First-principles data

The (100) surface of Al2GaAs3 in I-4m2, no. 119 (t_film = 6.0 Å) was studied in DFT (PBE), where its electron affinity equals 4.90 eV.
Within r²SCAN+rVV10, a nanosheet of 4H-tin disulfide (1L nanosheet) is found to have an electron affinity of 5.18 eV. When SnS2 (P-3m1) is measured, the electron affinity is 4.2 eV.
Within HSE06 hybrid DFT, a neutral Ga vacancy in a sheet of InGaS2 (36-atom cell) (remark: doubtful) is found to have an electron affinity of 6.36 eV.
The (001) surface of alpha-PbO2-type titanium dioxide (t_film = 4.9 Å) was studied in DFT (PBEsol), where its electron affinity equals 4.47 eV. As measured, TiO2 (phase not stated) has an electron affinity of 3.9 eV.
Within PBE+D3(BJ), a nanosheet of tetragonal copper(I) iodide (1L nanosheet) is found to have an electron affinity of 2.64 eV. When CuI (F-43m) is measured, the electron affinity is 3 eV.
The (101) surface of germanium (Ge) in I4/mmm, no. 139 (slab thickness 10.3 Å, H-passivated) was studied in DFT-LDA, where its electron affinity equals 4.03 eV.
A nanosheet of magnesium titanate (MgTiO3) was studied in DFT (PBEsol), where its electron affinity equals 1.65 eV.
Within rev-vdW-DF2, a nanosheet of SnPtSe4 in C2/m, no. 12 (2 ML) is found to have an electron affinity of 5.04 eV.